First-principles data

| Formula | Symmetry | System | Theory | Result |
|---|---|---|---|---|
| 2H-WS2 | P6_3/mmc, no. 194 | substitutional C impurity at the S site adjacent to a W-site vacancy (CS–VW), 2H polytype, at the measured lattice, charge -2, atom: S with 1 C at 1.79 Å and 2 W at 2.42 to 2.43 Å, 1.8 Å from the defect | DFT-r2SCAN | net Bader charge on S in the ground state -0.26 e; S Bader charge variation ΔQ with respect to the perfect lattice 0.43 e |
| clean (111) surface of copper | - | S atom (bonded to 2 H, and to Cu of the surface) of intact adsorbed H2S, coverage 1.14 per nm² | r2SCAN on r2SCAN+rVV10 geometries | S Bader charge (ground state) 0.07 e; Bader charge of S with the core hole (hole charge included) -0.15 e; extra electrons in the adsorbate's Bader volumes with the core hole relative to the ground state (overestimate of charge transfer) 0.65 |
| Mo | Im-3m | cleavage through a sheet of S on Mo sites in the (110) plane, 3.56 S per nm² or 1 per 4 primitive cells of the plane, neutral cell, cut between atomic planes 2.23 Å apart, with S in the crystal before cleaving | DFT-r2SCAN | Bader charge on S -1.00 e; nearest S–Mo separation 2.369 Å; expansion perpendicular to the sheet -0.09 Å |